Within r²SCAN+rVV10, a zero-bias MIM junction of FE Hf0.5Zr0.5O2(001) (Pca2_1) with Ru(0001) on both sides (8 cation planes thick, ordered alloy, hcp Ru strained to fit the film, abrupt single-domain model, polarization counted from cubic fluorite, polarized from bottom to top, with one O moved from the film's outermost layer into the electrode at the top interface, one per 79 Å², neutral cell, planes counted from the interface that the polarization points away from) (remark: not checked against measurements; the electrode is strained by up to 5.9%) is found to have an out-of-plane polar cation–anion displacement δ_z in cation plane 2 of 0.29 angstrom, an out-of-plane polar cation–anion displacement δ_z in cation plane 3 of 0.30 angstrom, an out-of-plane polar cation–anion displacement δ_z in cation plane 4 of 0.31 angstrom, an out-of-plane polar cation–anion displacement δ_z in cation plane 5 of 0.31 angstrom, an out-of-plane polar cation–anion displacement δ_z in cation plane 6 of 0.32 angstrom and an out-of-plane polar cation–anion displacement δ_z in cation plane 7 of 0.33 angstrom.
Within r²SCAN+rVV10, a zero-bias MIM junction of FE Hf0.5Zr0.5O2(001) (Pca2_1) with W(110) on both sides (8-cation-plane ordered-alloy film, bcc W electrodes strained to the film's in-plane lattice, abrupt monodomain model, P referenced to cubic fluorite, P pointing up (bottom to top), one H interstitial between cation planes 7 and 8 counted from the bottom, 1 per 79 Å², charge-neutral supercell, layers numbered from the interface P points away from) (remark: not checked against measurements) is found to have an out-of-plane polar cation–anion displacement δ_z in cation plane 2 of 0.28 angstrom, an out-of-plane polar cation–anion displacement δ_z in cation plane 3 of 0.29 angstrom, an out-of-plane polar cation–anion displacement δ_z in cation plane 4 of 0.30 angstrom, an out-of-plane polar cation–anion displacement δ_z in cation plane 5 of 0.30 angstrom, an out-of-plane polar cation–anion displacement δ_z in cation plane 6 of 0.30 angstrom and an out-of-plane polar cation–anion displacement δ_z in cation plane 7 of 0.32 angstrom.
a shorted capacitor of polar (Pca21) Hf0.5Zr0.5O2 (001) between Mo(110) electrodes (8 cation planes thick, ordered alloy, bcc Mo strained to fit the film, abrupt single-domain model, polarization counted from cubic fluorite, polarized from bottom to top, with one added H atom between cation planes 5 and 6 from the bottom, one per 79 Å², neutral cell, planes counted from the interface that the polarization points away from) was studied in r²SCAN+rVV10 (remark: not checked against measurements), where its out-of-plane polar cation–anion displacement δ_z in cation plane 2 equals 0.25 angstrom, its out-of-plane polar cation–anion displacement δ_z in cation plane 3 equals 0.26 angstrom, its out-of-plane polar cation–anion displacement δ_z in cation plane 4 equals 0.26 angstrom, its out-of-plane polar cation–anion displacement δ_z in cation plane 5 equals 0.29 angstrom, its out-of-plane polar cation–anion displacement δ_z in cation plane 6 equals 0.35 angstrom and its out-of-plane polar cation–anion displacement δ_z in cation plane 7 equals 0.34 angstrom.
Within r²SCAN+rVV10, FE Hf0.5Zr0.5O2(001) (Pca2_1) between Si-terminated CoSi2(001) plates with no voltage across them (8 cation planes thick, ordered alloy, fluorite-type CoSi2 strained to fit the film, abrupt single-domain model, polarization counted from cubic fluorite, with 1/2 H added for each outermost cation at its top interface, polarized away from the top interface, planes counted from the interface that the polarization points away from) (remark: not checked against measurements; the electrode is strained by up to 5.1%) is found to have an out-of-plane polar cation–anion displacement δ_z in cation plane 2 of 0.29 angstrom, an out-of-plane polar cation–anion displacement δ_z in cation plane 3 of 0.30 angstrom, an out-of-plane polar cation–anion displacement δ_z in cation plane 4 of 0.30 angstrom, an out-of-plane polar cation–anion displacement δ_z in cation plane 5 of 0.30 angstrom, an out-of-plane polar cation–anion displacement δ_z in cation plane 6 of 0.30 angstrom and an out-of-plane polar cation–anion displacement δ_z in cation plane 7 of 0.29 angstrom.